Simulation summary

Compound & Space group & Case & Theory & Remark & Result \\
\hline
InGaZnO4 & - & recoiling O atom, layered, Ga/Zn-ordered structure, axes b < a < c, bonded to 3 In and 1 Zn, 182-atom cell at 0 K, kicked about 3° off [010], 43° from pointing at a bonded neighbour, on a line that passes 0.2 Å from the O atom 3.3 Å ahead, one trajectory after a recoil of 14.3 eV & RPBE on r²SCAN geometries & not checked against measurements; may be off, as a trajectory didn't conserve energy well; may depend on the k-points and the cell's size & trajectory's peak potential energy above that of the defect-free crystal 10.74 eV \\
amorphous In-Ga-O with In:Ga = 1:2 & - & Ga atom (bonded to 4 O; 3.34 Å from the defect) at an O vacancy with two H 3.5 and 4.1 Å away (charge 0; as two H on metals; the missing O was bonded to 1 In and 2 Ga; the metals nearest to the vacant site are Ga at 2.0 Å, In at 2.0 Å, Ga at 2.3 Å, In at 3.0 Å and In at 3.5 Å) & LAK on r²SCAN geometries & such values missed their lab check; a learned potential made the glass & gallium-71 quadrupolar coupling C_Q -13.1 MHz \\
non-crystalline In–Ga–Zn oxide with [In]:[Ga]:[Zn] = 2:3:1 & - & O atom (bonded to 1 In and 2 Ga; 2.66 Å from the defect) at an O vacancy holding one H (charge +1; as H on metal; the missing O was bonded to 3 In and 1 Ga; nearest metals In at 2.3 Å, In at 2.4 Å, Ga at 2.4 Å, In at 2.5 Å and Ga at 2.8 Å) & HSE06 on r²SCAN geometries & such values missed their lab check; a learned potential made the glass & ¹⁷O quadrupole coupling constant (C_Q) 5.62 MHz \\
wurtzite GaN & P63mc & Mn on Ga's site next to Sn on Ga's site, charge +1, spin 2, about C1 symmetry, nucleus: Ga with 4 N at 1.94 to 1.95 Å, 3.11 Å from the atom with the most spin & PBEsol on HSE06 geometries & the isotropic part lacks core polarization & A_iso(⁶⁹Ga) 18.3 MHz; anisotropic part (A∥ − a_iso)/2 of the ⁶⁹Ga hyperfine interaction 1.11 MHz \\
hexagonal MoP & No. 187 & free-standing (11-20) slab, 1.13 nm thick,, slab of 7 atomic layers, ordered N adlayer (5.6 atoms/nm²) on the top surface & PBEsol + non-self-consistent spin-orbit coupling on rescaled r²SCAN geometries & functionals differ widely on its moments & Fermi-level DOS normalized per conductor atom 0.705 states/(eV atom) \\
Si(111), with one OH on each top Si atom & - & ordered monolayer of the aminosilane C14H16F17NSi (O-H* + R-SiMe2(NMe2) → O-SiMe2R* + HNMe2, R = 1H,1H,2H,2H-perfluorodecyl), 2.61 molecules/nm², 1 per cell & rev-vdW-DF2 & this kind of calculation missed its lab check; such changes were mostly too negative & work function change upon coating (vacuum level shift, no band bending) 0.85 eV \\
amorphous Ga-Zn-O with Ga:Zn = 2:1 & - & O atom (bonded to 1 Ga and 2 Zn; 3.38 Å from the defect) at an O vacancy holding one H (charge +1; as H on metal; the missing O was bonded to 3 Ga; nearest metals Ga at 1.7 Å, Ga at 2.1 Å, Ga at 3.0 Å, Ga at 3.0 Å and Zn at 3.1 Å) & r2SCAN & such values missed their lab check; a learned potential made the glass & ¹⁷O quadrupole coupling constant (C_Q) 5.46 MHz; EFG tensor asymmetry 0.42 \\
reaction Ir(CH2CHCHCH2)(Cp)* + O* → Ir(Cp)* + CH2CHCH(CH2)O* on Ir(100) & - & - & RPBE//rev-vdW-DF2 & this method puts whole depositions too far uphill & energy change of the surface reaction, each species adsorbed on its own -3.31 eV \\